- La2Si3O9 (C2/m): DFT (r2SCAN) shear modulus μ 83.5 GPa, Young modulus 215 GPa, transverse contraction ratio 0.29, calculated density 5.35 g/cc, modulus of hydrostatic compression 162 GPa, A^U 0.39
- Hf3Nb3Sn2 (R32): DFT (r2SCAN) shear modulus μ 19.3 GPa, Young modulus 55.4 GPa, transverse contraction ratio 0.43, calculated density 10.9 g/cc, modulus of hydrostatic compression 136 GPa, A^U 23
- Hf3Fe2Cu (P4/mmm): DFT (r2SCAN) shear modulus μ 60.4 GPa, Young modulus 158 GPa, transverse contraction ratio 0.31, calculated density 12.2 g/cc, modulus of hydrostatic compression 138 GPa, A^U 0.06
- Zr2PdAu (Pmc21): DFT (r2SCAN) shear modulus μ 36.8 GPa, Young modulus 102 GPa, transverse contraction ratio 0.38, calculated density 10.2 g/cc, modulus of hydrostatic compression 140 GPa, A^U 2.3
- RbCd(NO2)3 (R3): DFT (r2SCAN) shear modulus μ 14.8 GPa, Young modulus 39.0 GPa, transverse contraction ratio 0.32, calculated density 3.62 g/cc, modulus of hydrostatic compression 35.8 GPa, A^U 0.67
- Nb3AuC (Cmcm): DFT (r2SCAN) shear modulus μ 63.1 GPa, Young modulus 172 GPa, transverse contraction ratio 0.36, calculated density 10.4 g/cc, modulus of hydrostatic compression 208 GPa, A^U 0.77
- Y2Rh3PtGe4 (P-4m2): DFT (r2SCAN) shear modulus μ 49.5 GPa, Young modulus 134 GPa, transverse contraction ratio 0.35, calculated density 9.14 g/cc, modulus of hydrostatic compression 153 GPa, A^U 0.10
- MoMnGaC (P-6m2): DFT (r2SCAN) shear modulus μ 98.9 GPa, Young modulus 243 GPa, transverse contraction ratio 0.23, calculated density 7.82 g/cc, modulus of hydrostatic compression 148 GPa, A^U 0.23
- MnAu6Sn (C2/m): DFT (r2SCAN) shear modulus μ 18.6 GPa, Young modulus 53.1 GPa, transverse contraction ratio 0.43, calculated density 15.7 g/cc, modulus of hydrostatic compression 123 GPa, A^U 2.0
- LiCa2C3H (P4/mbm): DFT (r2SCAN) shear modulus μ 44.2 GPa, Young modulus 112 GPa, transverse contraction ratio 0.27, calculated density 2.38 g/cc, modulus of hydrostatic compression 78.7 GPa, A^U 1.4
- CaPd3P2 (C2/m): DFT (r2SCAN) shear modulus μ 44.5 GPa, Young modulus 119 GPa, transverse contraction ratio 0.34, calculated density 7.04 g/cc, modulus of hydrostatic compression 121 GPa, A^U 0.35
- Rb2CdO2 (Pbcn): DFT (r2SCAN) shear modulus μ 14.2 GPa, Young modulus 38.4 GPa, transverse contraction ratio 0.35, calculated density 4.94 g/cc, modulus of hydrostatic compression 42.4 GPa, A^U 1.0